DFT results

B3 beryllium telluride, +2.25% [110]/[001] shear strain
functional: r²SCAN
min. optical phonon freq. at Γ (imag. as negative): 448.2 1/cm

In2CsRbSe4 (P-6m2, hexagonal)
functional: r²SCAN
directional harmonic mean hole mass ⟨1/m_h*⟩⁻¹: 0.821 m0

Al3CoTi2 (R-3m, rhombohedral), at 4 GPa
functional: PBEsol
volume per atom: 14.1 Å³/atom

Sc2ZrCo3 (P4/mmm)
functional: r²SCAN+rVV10
volume per atom: 15.7 Å³/atom